Calculated properties

With r2SCAN+rVV10, we obtain for orthorhombic PtO2(110) covered by cubic NbN(100) a minimum interfacial distance of 1.96 angstrom and an interface dipole of -4.21 eV.